Calculated properties

- SnPt2S3Se3, neutral S vacancy (site 3 of 3) in a sheet, 27-atom cell, from the pure elements: PET-MAD-S 1.6 (machine-learned potential) formation energy 1.89 eV
- Mg2CdZnO4 in #8, neutral Zn-site vacancy (site 1 of 2), 32-atom cell, from the pure elements: r2SCAN formation energy 5.15 eV
- Ta5NbN6 in Pm, neutral N vacancy (site 6 of 6), 24-atom cell, from the pure elements: rev-vdW-DF2 (remark: doubtful: it includes the strain energy of another functional's geometry) formation energy 3.80 eV
- beta-InGaO3, neutral O-site vacancy (site 1 of 3), 30-atom cell, from the pure elements: r2SCAN formation energy 4.34 eV
- BiSb3Se3Te3 in #8, neutral Se-site vacancy (next to 6 Sb), 30-atom cell, from the pure elements: PBE+D3(BJ) formation energy 2.05 eV
- TiTaCN in #160, neutral Ta-site vacancy, 28-atom cell, from the pure elements: PBE formation energy 2.72 eV
- ScBAs2 in #8, neutral O interstitial, 36-atom cell, from the pure elements: MACE-MPA-0 (machine-learned potential) formation energy -3.41 eV
- HfSnO4 in #65, neutral O-site vacancy (next to 1 Hf and 2 Sn), under +3% of biaxial strain in the (001) plane ({001} on the underlying tetragonal axes), 24-atom cell, from the pure elements: PBE (remark: doubtful: it includes the strain energy of another functional's geometry) formation energy 3.69 eV
- GaAlSb2 in #6, neutral Li interstitial, 24-atom cell, from the pure elements: PBE (remark: doubtful: it includes the strain energy of another functional's geometry) formation energy 0.12 eV
- FeB-type TiSi, neutral Ti-site vacancy, 32-atom cell, Ti-rich: PET-OMAD-S (machine-learned potential) formation energy 3.20 eV
- α-Sr3P2O8 in R-3m, neutral Sr vacancy (6-fold site), 52-atom cell, from the pure elements: SevenNet-0 (machine-learned potential) formation energy 9.31 eV
- HfTiSn2S8 in #156, neutral S-on-Sn antisite (site 2 of 2), 36-atom cell, from the pure elements: PET-OMAD-S (machine-learned potential) (remark: doubtful: it includes the strain energy of another functional's geometry) formation energy 2.49 eV
- CuPt-ordered In2PAs, neutral In-site vacancy (next to 1 As and 3 P), 28-atom cell, from the pure elements: PBE formation energy 3.96 eV
- Ti2SnN3Br in #123, neutral N-site vacancy (6-fold site), 28-atom cell, from the pure elements: PET-MAD-S 1.6 (machine-learned potential) formation energy 1.87 eV
- HfZrNbN3 in #44, neutral Nb-on-Hf antisite, 30-atom cell, from the pure elements: MACE-MPA-0 (machine-learned potential) formation energy 1.61 eV
- beta-CuGaO2, neutral Ga-site vacancy, 32-atom cell, from the pure elements: MACE-MPA-0 (machine-learned potential) formation energy 2.93 eV